Calculated properties

Y2AuBi (I4/mmm, No. 139) by r2SCAN meta-GGA -> net magnetic moment μ 0.31 Bohr magnetons per atom
silicon diarsenide (I-4, No. 82) by r²SCAN+rVV10 -> net magnetic moment μ 0.00 Bohr magnetons per atom
Nb2Co2GaSb (P-4m2, No. 115) by r2SCAN meta-GGA -> mass density 8.37 g/cm³, energy above the convex hull of competing phases 19 meV/atom, cohesive energy per atom 4.99 eV atom⁻¹
HgFe2NbO6 (Immm, No. 71) by r²SCAN+U -> mass density 4.38 g/cm³, energy above the convex hull of competing phases 79 meV/atom
full-Heusler Li2CaSn by HSE06 hybrid DFT -> theoretical direct band gap 0.26 eV
Zr2OSe3 (P2_1/m, No. 11) by r²SCAN+rVV10 -> average volume per atom 20.2 Å³/atom
Au2Ga2Bi (P6_3/mmc, No. 194) by r2SCAN meta-GGA -> net magnetic moment μ 0.00 Bohr magnetons per atom
silver bismuth selenide (P-3m1, No. 164) by PBEsol, harmonic -> lowest Γ-point optical phonon frequency (PBEsol, negative if imaginary) 49 cm⁻¹, GGA-PBEsol frequency of the top Gamma-point phonon excluding the LO shift 151 cm⁻¹, lowest phonon frequency at cell-doubling q-points (PBEsol, negative if imaginary) 21 cm⁻¹, GGA-PBEsol frequency of the leading phonon instability (negative, 0 if absent) 0 cm⁻¹, PBEsol highest phonon frequency ω_max 170 cm⁻¹, average phonon frequency (PBEsol) 92 cm⁻¹